Calculated properties

Formula & Space group & System & Functional & Computed electronic band gap [eV] \\
\hline
MgZn4Se2Te3 & I-4m2 & +1.2% uniaxial strain along [001] & HISS+SOC & 2.10 \\
GaScIn2N4 & Cm & +2% biaxial strain in the (100) plane, other dimensions held & HSE06 & 1.89 \\
Ru4Zn2SnGe & P4/mmm & on the lattice of Ru4Zn2GaGe & HSE06 & 0.00 \\
P1 S3 Tl3 & R3m, #160 & - & PBE0 & 1.78 \\